compound	symmetry	method	remark	formation energy [eV per atom]	measured
Hg2Cd10SeSTe10	P1	DFT (PBEsol)	-	-0.35	-
orthorhombic GaIn$_4$Sb$_5$	Imm2	rSCAN	doubtful: it includes the strain energy of another functional's geometry	-0.23	-
Cd2PI	P3m1	DFT (PBEsol)	-	-0.25	-
orthorhombic MoReS$_8$W$_2$	Pmm2	SCAN	doubtful: it includes the strain energy of another functional's geometry	-0.76	-
B3 aluminium antimonide	-	DFT (r2SCAN)	-	-0.26	formation enthalpy = -12.44 kcal/mol (sphalerite, 298 K, extrapolated from 800 K with constant ΔCp, solid-electrolyte emf)
ZnAl2Se4	I-4	SevenNet-0 (machine-learned potential)	-	-0.85	-
orthorhombic Ge$_2$Si$_4$Ta$_3$	C222	SevenNet-l3i5 (machine-learned potential)	-	-0.38	-
tetragonal Ag$_8$As$_8$Ba$_3$Sr	I4/mmm	DFT (PBE)	-	-0.49	-